First-principles data

| Crystal | Symmetry | Theory | net magnetization [μB per atom] |
|---|---|---|---|
| Sr10FeRu4O20 | I4/m | r2SCAN+U | 0.4 |